Task: estimate the SCAN result for TaNbW2 (C2/m) (C2/m order with 67% unlike pairs) (remark: doubtful: it includes the strain energy of another functional's geometry).
Answer: E_f -0.05 eV/atom